Calculations on antimony(III) selenide in Pnma with the study of doping limits (r2SCAN+rVV10, against HSE06's band edges) yield a p-type doping limit above the valence-band top of 0.09 eV and a n-type doping limit below the conduction-band bottom of 0.33 eV.
With the study of doping limits (r2SCAN+rVV10, against HSE06's band edges), we obtain for ZnLi2SiTe4 in I-4 a p-type doping limit above the valence-band top of 0.53 eV, a n-type doping limit below the conduction-band bottom of 1.09 eV and a lower doping limit of 0.53 eV.